DFT results

Q: What does r²SCAN+rVV10 give for tetragonal Cs2Cd6Te7 (301) (P4_2nm)?
A: The specific surface energy is 0.33 J/m^2.

Task: estimate the DFT (r2SCAN) result for hexagonal MgPt2O4(OH)F (P6_3/m).
Answer: D_calc 4.96 g/cc, ΔE vs. competing phases 53 meV/atom and cohesive energy (E_coh) 4.43 eV per atom